DFT results

- clean (111) surface of iridium, surface Ir atom (bonded to 9 Ir, and to O of the adsorbate; 0.1 Å above the adsorbate-free surface's top heavy atom; one of 3 alike) beside the adsorbed product of the step OMe* → O* + CH3* (earlier: OMe is adsorbed alone), coverage = 0.98/nm2: r2SCAN ΔSCF on r2SCAN+rVV10 geometries (remark: the product may have lower forms) core-level Ir 4f7/2 binding energy (from the Fermi level, calibrated to one measured line) 60.58 eV, core-level Ir 4f7/2 binding-energy shift (relative to the substrate's own line) -0.23 eV, initial-state part of the Ir 4f7/2 shift (relative to the substrate's own line) -0.25 eV, final-state (screening) part of the Ir 4f7/2 shift (relative to the substrate's own line) 0.02 eV